Task: estimate the PBEsol+D3 result for Hg2GeSiAs4 [I-4] (+2% uniaxial strain along [001], other dimensions held).
Answer: energy relative to the unstrained cell 2.485 meV/atom and uniaxial stress, positive in tension 1.743 GPa

Q: What does DFT-PBEsol give for η-Sn4Au [#68] (+1.5% [100] uniaxial strain) (remark: doubtful)?
A: The energy relative to the unstrained cell is 0.788 meV/atom.